We ran TM on the hexagonal Ge5Si(10-10) surface (P-62m) (slab thickness 11.9 Å, H-passivated) (remark: doubtful: the run may have ended in a false, metastable or unconverged electronic or spin state) and found that its calculated minimum direct energy gap is 0.761 eV.
When rhombohedral ordered Mg0.4Zn0.6S0.4Te0.6 (R3m) is calculated with hybrid DFT (HSE06), the mean atomic volume is 26.7 Å³/atom.
We ran HISS on a neutral S_{i} center in tetragonal Cu4La4O4SSe3 (P4mm) (cell size N_atoms = 32) and found that its calculated widest gap in the density of states around EF is 2.382 eV and its calculated HOMO-LUMO energy gap ΔEHL is 2.382 eV.
We ran DFT (PBEsol) on a Sn_{Al} center in monoclinic Al4Fe8U (C2/m) (sublattice concentration 1/8) (remark: doubtful) and found that its density of states N(E) averaged over approximately EF ± 0.4 eV is 1.119 states/eV per atom, its electron spin polarization in an energy window around EF is -24.15 %, its M_tot per cell is 22.73 μB and its largest atomic spin magnetic moment is 1.788 μB.